DFT (r2SCAN) run on ThPt2 (I4/mmm, no. 139), (001) facet finished: work function = 3.59 eV
DFT (r2SCAN) run on NiIrSi (Pnma, no. 62), (210) facet, spin polarisation off finished: work function = 5.11 eV
DFT (r2SCAN) run on YZr4N5 (I4/m, no. 87), (310) facet finished: work function = 1.89 eV
DFT (r2SCAN) run on PdPtSi2 (P21/m, no. 11), (210) facet finished: work function = 5.17 eV
DFT (r2SCAN) run on CaAg2Ge2 (I4/mmm, no. 139), (110) facet finished: work function = 4.07 eV
DFT (r2SCAN) run on VMo4Si3 (I4/mcm, no. 140), (411) facet finished: work function = 4.35 eV
DFT (r2SCAN) run on Sm2TlH2 (I4/mmm, no. 139), (102) facet finished: work function = 3.34 eV
r2SCAN+rVV10 run on Sc3MgAu4 (R-3m, no. 166), (01-18) facet finished: work function = 3.84 eV
DFT (r2SCAN) run on NdPd2Sn2 (P4/nmm, no. 129), (101) facet finished: work function = 3.55 eV
DFT-PBEsol run on Zr2AlN (P63/mmc), (10-11) surface finished: work function = 3.92 eV
DFT (r2SCAN) run on Mg3NiSi3 (C2/m), (001) surface, no spin finished: work function = 4.32 eV
DFT (r2SCAN) run on VFe3Si2 (C2/m, no. 12), (101) facet finished: work function = 4.64 eV
DFT (r2SCAN) run on Ta3B2 (P4/mbm, no. 127), (210) facet finished: work function = 4.48 eV
DFT (r2SCAN) run on antiperovskite Nd3InN (Pm-3m), (211) surface finished: work function = 2.72 eV
DFT (r2SCAN) run on TiIr3Al2 (P-3m1), (10-12) surface finished: work function = 4.89 eV
DFT (r2SCAN) run on Fe8Co2Si (C2/m, no. 12), (010) facet finished: work function = 4.83 eV
DFT (r2SCAN) run on ZrCoP (Pnma, no. 62), (013) facet, spin polarisation off finished: work function = 3.78 eV
DFT (r2SCAN) run on MoBe (Cmcm, no. 63), (130) facet finished: work function = 4.59 eV
r2SCAN+rVV10 run on K2Cr3Te6 (C2/m, no. 12), (001) facet finished: work function = 1.61 eV
DFT (r2SCAN) run on Zr4Ga5 (I4/mmm, no. 139), (112) facet finished: work function = 4.01 eV
DFT (r2SCAN) run on MgPt8 (I4/mmm, no. 139), (411) facet finished: work function = 5.26 eV
DFT (r2SCAN) run on YCo2B2 (I4/mmm), (001) surface, no spin finished: work function = 2.17 eV
DFT (r2SCAN) run on Sc4BiS2 (Cmcm, no. 63), (131) facet finished: work function = 3.42 eV
DFT (r2SCAN) run on Li3Mg8Ag (C2/m, no. 12), (221) facet finished: work function = 3.84 eV